DFT results

Fm-3m Co (110)/F-43m BN (110) stack | r²SCAN+rVV10 with HSE06 band edges (remark: this method failed a lab check: a barrier's change between two metals on one substrate) | electron injection barrier: 3.33 eV | hole injection barrier: 2.46 eV